First-principles data

CaAuBi (F-43m) by r2SCAN+rVV10 -> interband contribution to ε_2 at 3 eV 18, interband contribution to ε_2 at 5 eV 6.4
tetragonal GaNi4Mg3 (I4/mmm, No. 139) by DFT-r2SCAN -> interband contribution to ε_2 at 3 eV 9.7, interband contribution to ε_2 at 5 eV 6.1
orthorhombic Zn3Ag (Pmmn, No. 59) by DFT-r2SCAN -> interband contribution to ε_2 at 3 eV 16, interband contribution to ε_2 at 5 eV 2.2
monoclinic Bi4Ni3 (C2/m, No. 12) by DFT-r2SCAN -> interband contribution to ε_2 at 3 eV 16, interband contribution to ε_2 at 5 eV 5.7
orthorhombic Ni3Fe (Imm2, No. 44) by DFT-r2SCAN -> interband contribution to ε_2 at 3 eV 15, interband contribution to ε_2 at 5 eV 5.2
orthorhombic LaBa2F8 (Immm, No. 71) by DFT-r2SCAN -> interband contribution to ε_2 at 0.5 eV 2.1, interband contribution to ε_2 at 0.75 eV 1.9, interband contribution to ε_2 at 1 eV 2.0, interband contribution to ε_2 at 1.25 eV 1.8, interband contribution to ε_2 at 1.5 eV 1.2, interband contribution to ε_2 at 2 eV 0.31
monoclinic Ir2La3Ge4 (C2/m, No. 12) by DFT-r2SCAN -> interband contribution to ε_2 at 0.5 eV 43, interband contribution to ε_2 at 0.75 eV 34, interband contribution to ε_2 at 1 eV 28, interband contribution to ε_2 at 1.25 eV 25, interband contribution to ε_2 at 1.5 eV 23, interband contribution to ε_2 at 2 eV 18
monoclinic ZnAu3Ca2 (Cm, No. 8) by DFT-r2SCAN -> interband contribution to ε_2 at 0.5 eV 66, interband contribution to ε_2 at 0.75 eV 39, interband contribution to ε_2 at 1 eV 20, interband contribution to ε_2 at 1.25 eV 14, interband contribution to ε_2 at 1.5 eV 13, interband contribution to ε_2 at 2 eV 12
tetragonal ZnRuSc (I4mm, No. 107) by DFT-r2SCAN -> interband contribution to ε_2 at 3 eV 21, interband contribution to ε_2 at 5 eV 9.4
cubic AuTa5S (F-43m, No. 216) by DFT-r2SCAN -> interband contribution to ε_2 at 3 eV 18, interband contribution to ε_2 at 5 eV 14
cubic SnRuMnCr (F-43m, No. 216) by DFT-r2SCAN -> interband contribution to ε_2 at 3 eV 16, interband contribution to ε_2 at 5 eV 8.1
tetragonal ZnRh2Zr3 (P4/mmm, No. 123) by DFT-r2SCAN -> interband contribution to ε_2 at 3 eV 9.5, interband contribution to ε_2 at 5 eV 11
BiPd3O6 (Cmmm) by DFT-r2SCAN -> interband contribution to ε_2 at 0.5 eV 21, interband contribution to ε_2 at 0.75 eV 14, interband contribution to ε_2 at 1 eV 10, interband contribution to ε_2 at 1.25 eV 5.1, interband contribution to ε_2 at 1.5 eV 3.3, interband contribution to ε_2 at 2 eV 9.6
monoclinic Ga3RhSc3 (C2/m, No. 12) by DFT-r2SCAN -> interband contribution to ε_2 at 3 eV 11, interband contribution to ε_2 at 5 eV 10
tetragonal AgRh3La2Sb4 (P-4m2, No. 115) by DFT-r2SCAN -> interband contribution to ε_2 at 0.5 eV 44, interband contribution to ε_2 at 0.75 eV 29, interband contribution to ε_2 at 1 eV 27, interband contribution to ε_2 at 1.25 eV 19, interband contribution to ε_2 at 1.5 eV 14, interband contribution to ε_2 at 2 eV 12
CsCl-type lithium auride (Pm-3m, No. 221) by DFT-r2SCAN -> interband contribution to ε_2 at 0.5 eV 20, interband contribution to ε_2 at 0.75 eV 22, interband contribution to ε_2 at 1 eV 28, interband contribution to ε_2 at 1.25 eV 35, interband contribution to ε_2 at 1.5 eV 29, interband contribution to ε_2 at 2 eV 14